Meep, on r2SCAN+U predicts that O2 W1 (P42/mnm, tetragonal) has an ER of the wire-grid polarizer (WGP) at 365 nm of 1.1 dB and a wire-grid polarizer transmittance at 365 nm of 92 %.

Meep, on r2SCAN with the gap of HSE06 gives Ni1 P4 Si5 (I-4, tetragonal) an ER of the wire-grid polarizer (WGP) at 365 nm of 42.9 dB and a wire-grid polarizer transmittance at 365 nm of 62 %.